DFT results

formula & symmetry & case & functional & remark & result \\
\hline
Sr$_{2}$HfNiO$_{6}$ & P4/mmm & - & r²SCAN & - & a-axis length 4.015 Å; unit-cell parameter c 7.766 Å; density ρ 6.746 g/cm³; nearest-neighbor distance averaged over all atoms 2.088 Å; minimum distance from Sr to its nearest neighbors 2.681 Å; maximum distance from Sr to its first-shell neighbors 2.909 Å \\
Mg$_{4}$Ta$_{2}$Ni$_{3}$Pd$_{3}$ & P4/mmm & - & r²SCAN & - & density ρ 8.901 g/cm³; nearest-neighbor distance averaged over all atoms 2.673 Å; a-axis length 4.075 Å; unit-cell parameter c 10.72 Å; average nearest-neighbor distance at the 12-coordinate Ni site 2.769 Å \\
ScNb$_{2}$O$_{6}$ & P2$_{1}$/c & - & MACE-MPA-0 (machine-learned potential) & - & ΔE$_{f}$ -2.97 eV/atom \\
Al$_{3}$Se$_{2}$ & R$\bar{3}$m & - & r²SCAN & - & V/N 19.8 A^3/atom \\
Ti$_{2}$MoSiGe$_{5}$ & C2 & - & PET-OMAD-S (machine-learned potential) & - & G$_{H}$ 97.38 GPa; Hill-averaged Young's modulus 236.6 GPa; Poisson's ratio (Hill) 0.215; longitudinal wave speed c$_{L}$ in a polycrystal 6.100 km/s; polycrystalline transverse sound velocity 3.675 km/s; θ$_{D}$ from elastic constants 491.5 K \\
FeSi-type chromium monogermanide & - & -1.5% uniaxial strain along [111] & rev-vdW-DF2 & - & net spin moment 0.33 μB/atom \\
LaAgZn2 & Fm-3m & on the lattice of ZrAgZn2 & GGA-PBEsol & - & reflectance at 589 nm 57.46 %; optical constant n at 589 nm 3.233; extinction coefficient at 589 nm 3.533; optical constant n at 193 nm 2.045; extinction coefficient at 193 nm 2.225 \\
VCo$_{2}$ & Immm & - & r²SCAN & doubtful & lowest q = 0 optical phonon frequency ν$_{opt}$ (minus sign if imaginary) 168.4 1/cm \\